r2SCAN predicts that KAuH2 (space group P4/mmm) has a ΔE_f of -0.28 eV/atom.
RPBE predicts that a (001)-oriented surface of Ru₂ThSi₂ (space group I4/mmm) has a dissociative adsorption barrier of gas-phase N₂ (RPBE) of 1.47 eV, a dissociation barrier of adsorbed N₂ (RPBE) of 1.62 eV, a RPBE transition-state energy for N₂ dissociation of 1.47 eV, a RPBE molecular adsorption energy of N₂ of -0.15 eV and a dissociative chemisorption energy of N₂ with fragments on neighbouring sites at the RPBE level of 0.02 eV.
Our DFT code (r2SCAN) predicts that Au(100)|NiO|MgO at +1% strain has an electron work function of 2.96 eV, an E_ord of 109 meV, a stress in the film of 6.62 N/m and a separation work of 0.769 J/m2.
PBE predicts that the (100) surface of rock-salt LaN (space group Fm-3m) has a valence band maximum below the vacuum level of 2.93 eV.
r2SCAN predicts that a (100)-oriented surface of IrPS (space group P2₁/c) has a γ_surf of 1.51 J/m2.
PBE gives La₃Si (space group I4/mmm) a net magnetization of 0.00 μB per atom.
r2SCAN predicts that Pb2CrO5 (space group C2/m) has a net magnetization of 0.00 μB per atom.
PBE predicts that a surface with F–Si(O)(O)–O–Si–OH dimers has a ΔE(strain + steric) of 0.06 eV per dimer and an IP of 5.29 eV.
the study of a defect (r2SCAN+rVV10, against HSE06's band edges) predicts that hydrogen at an interstitial site in SnCsI₃ (space group Cmcm) has a ΔE_f of the defect at midgap under optimal growth conditions for its formation of 1.70 eV.
r2SCAN gives HfSr₂O₄ (space group Pbca) a ΔE_f of -3.45 eV/atom.
r2SCAN gives Al₂ScBC₃ (space group P6₃/mmc) a density ρ of 2.75 g cm⁻³, a formation energy with respect to competing phases of 198 meV/atom and an E_coh of 6.02 eV/atom.
r2SCAN predicts that a (001)-oriented surface of OsPrGe (space group P4/nmm) has a work function φ of 2.23 eV.
r2SCAN+rVV10 gives LaIr5 (space group P6/mmm) a density ρ of 17.28 g cm⁻³, a formation energy with respect to competing phases of 106 meV/atom, an E_coh of 7.31 eV/atom and a N(E_F) of 1.23 per eV per atom.
r2SCAN predicts that Ba₂ScO₅B (space group Pnma) has a density ρ of 5.41 g cm⁻³, a formation energy with respect to competing phases of 40 meV/atom and an E_coh of 6.38 eV/atom.
PET-MAD (on structures that it relaxed, not DFT) predicts that a (111)-oriented surface of NiErC₂ (space group Amm2) has a MLIP activation barrier E_a for N₂ dissociation from the gas phase at MLIP-optimized geometries of 1.26 eV and a ΔE‡(N₂* dissociation, MLIP//MLIP) of 2.34 eV.
PBEsol gives HfSi₃ (space group Cmcm) a ΔE_f of -0.44 eV/atom.
PBEsol gives the GaInPSb/InAs heterostructure with a cation-first interface and −1.5% strain in InAs an absolute barrier strain of 0.149 %.
r2SCAN predicts that a (111)-oriented surface of PdHf (space group Cmcm) has a γ_surf of 1.69 J/m2.
VASP (PBEsol with hybrid band edges) predicts that BP, doped with 10^18.6 cm⁻³ Be, grown at 1100 °C with anion share 0.4 (remark: in holes, at the solubility limit) has a log10 of the doping limit in cm⁻³ of 18.79.
Our DFT code (PBEsol) gives HfO2: monoclinic HfO2 with 1 Al and 1 H added, and 1 Hf and 2 O removed, structure 462991 a net change in energy since the start of -3.10 eV.
PBEsol against the same mixture predicts that Sc₂Ba₂O₅ (space group Ima2) (compare: mixture) has a ΔE vs. competing-phase mixture (PBEsol) of 30 meV/atom.
VASP (LDA) predicts that 45 nm of Si with 4×10²⁰ cm⁻³ As on 3×10¹⁷ cm⁻³ B, after 0.0065 s at 1250 °C with 5 times the interstitials has a dopant drive-in of 5.38 nm, a R_□ of 119 Ω/sq, a junction slope of 0.665 nm/decade and an electrically active surface concentration of 27.0 10¹⁹ cm⁻³.
RPBE predicts that a (001)-oriented surface of Cu₂NiSr₃ (space group C2/m) has a dissociative adsorption barrier of gas-phase NH₃ (RPBE) of 0.82 eV, a dissociation barrier of adsorbed NH₃ (RPBE) of 1.26 eV, a RPBE transition-state energy for NH₃ dissociation of 0.82 eV, a RPBE molecular adsorption energy of NH₃ of -0.44 eV and a dissociative chemisorption energy of NH₃ with fragments on neighbouring sites at the RPBE level of -0.96 eV.
Our DFT code (r2SCAN) predicts that InAs grown at 500 °C with anion share 0.2, incorporating 47% GaAs and 10^17.3 zinc atoms per cm³ has a common logarithm of the number of holes per cubic centimeter of 17.27, a log₁₀ of the solute saturation concentration in cm⁻³ of 19.55 and a solute supersaturation Δμ of -0.535 eV.